Calculated properties

NiF3 in P312
functional: r2SCAN meta-GGA
magnetization M: 0.00 μ_B/atom

Sr3BrCl2F3 in C2/m
functional: DFT (PBE)
magnetization M: 0.00 μ_B/atom

Mn5P2Te2 in P-3m1
functional: r2SCAN meta-GGA
magnetization M: 0.00 μ_B/atom

Heusler Ru₂NbSn
functional: DFT (PBE)
magnetization M: 0.14 μ_B/atom

Pr₂MgReO₆ in #14
functional: r2SCAN meta-GGA
remark: 4f moments left out
magnetization M: 0.00 μ_B/atom

VMoC2 in R-3m
functional: DFT (PBE)
magnetization M: 0.00 μ_B/atom

Cs2AgSb in Cmcm
functional: HSEsol
magnetization M: 0.00 μ_B/atom

PaNi₂BC₂ in #107
functional: r2SCAN meta-GGA
magnetization M: 0.00 μ_B/atom

Cs₂BiTaO₆ in #225
functional: HSE06 hybrid DFT
magnetization M: 0.00 μ_B/atom

HfTiNb₂Ge in #119
functional: r2SCAN meta-GGA
magnetization M: 0.00 μ_B/atom

Sr₄NiO₅ in #166
functional: r²SCAN+U
magnetization M: 0.20 μ_B/atom

BaAgF₄ in #140
functional: r²SCAN+rVV10
magnetization M: 0.00 μ_B/atom

Ni₃SiAs₅ in #31
functional: r2SCAN meta-GGA
magnetization M: 0.00 μ_B/atom

thallium jarosite (TlFe₃(SO₄)₂(OH)₆)
functional: r2SCAN meta-GGA
remark: the magnetic order is undecided
magnetization M: 0.19 μ_B/atom

ThCoAl in #12
functional: r2SCAN meta-GGA
magnetization M: 0.00 μ_B/atom

Na₂TiO₂S in #15
functional: r2SCAN meta-GGA
magnetization M: 0.00 μ_B/atom